Compound & Symmetry & System & Method & Remark & Result \\
\hline
In2Ga4AlN7 & Imm2 & - & DFT-PBEsol & - & hole conductivity effective mass (directional harmonic mean) 0.374 m_e \\
ordered W$_{0.75}$Mo$_{0.25}$O$_3$ & Pmm2 & - & HSEsol & - & computed energy gap 1.4 eV \\
tetragonal BaTiO$_3$ & - & shear strain of +3.6% between the [110] and [001] directions & DFT-PBEsol & doubtful: the cells may differ in a second way, such as a distortion that only some of them made, so their differences needn't come from the stated change & average nearest-neighbor distance ⟨d$_{NN}$⟩ 2.050 Å; smallest first-neighbour distance of titanium 1.846 Å; longest Ti bond length in the first coordination shell 2.229 Å \\
Ca2 La1 Nb1 O6 & Fm$\bar{3}$m & - & DFT-PBEsol & - & lowest zone-center optical phonon frequency (negative if imaginary) -247.8 cm⁻¹ \\
ordered Ta$_{0.25}$Nb$_{0.75}$N & Pmm2 & biaxial ε$_∥$ = +4.5%, (001) plane & DFT-PBEsol & - & unit-cell parameter a 3.065 Å; b lattice parameter 5.980 Å; c 4.961 Å; ρ$_{calc}$ 9.419 g/cm³; average nearest-neighbor distance ⟨d$_{NN}$⟩ 2.230 Å; smallest first-neighbour distance of tantalum 2.221 Å \\
Ge1 Sc2 Se1 Te3 & Imm2 & uniaxial [010] strain of -1.5% & DFT (LDA) & - & volume 25 Å³/atom \\
L12 PdAu3 & Pm-3m & - & DFT-PBEsol & - & electronic density of states near the Fermi level (within about 0.2 eV) 0.341 states/eV per atom; average Fermi velocity 7.992 10⁵ m/s \\
Ba3Ti2SnO9 & Pmm2 & -0.8% uniaxial strain along [100] & DFT-PBE & - & strain energy 0.616 meV atom⁻¹; uniaxial stress σ (positive in tension) -1.662 GPa \\
ordered Mg$_{0.5}$Zn$_{0.5}$Sc$_2$O$_4$ & F$\bar{4}$3m & - & revPBE & doubtful: it includes the strain energy of another functional's geometry & ΔE$_f$ -3.0 eV atom⁻¹ \\
Co1 Cr1 O4 Zn1 & Imma & - & PBE+U & - & volume 10 Å³/atom \\
Cr1 O2 Pd1 & C2/m & uniaxial [010] strain of -1.5% & DFT-PBE & - & net magnetization 0.0 μB/atom \\
ordered Mg$_{0.8}$Cd$_{0.2}$S & I$\bar{4}$m2 & - & DFT-PBE & - & electron effective mass m* 0.26 m_e \\
Mo1 N2 Zr1 & P4/mmm & - & SCAN & doubtful: it includes the strain energy of another functional's geometry & ΔE$_f$ -1.1 eV atom⁻¹ \\
AgNO2 & Imm2 & +2.4% uniaxial strain along [100] & DFT (LDA) & - & electron effective mass m* 1.45 m_e \\
ordered Sn$_{0.5}$Si$_{0.5}$O$_2$ & P2$_1$/c & at p = 7.5 GPa & DFT-HSE06 & - & computed smallest direct gap 4.337 eV \\
Ca2 O6 Ti1 V1 & P4/mmm & at p = 4.5 GPa & DFT-PBEsol & doubtful & net magnetization 0.0 μB/atom \\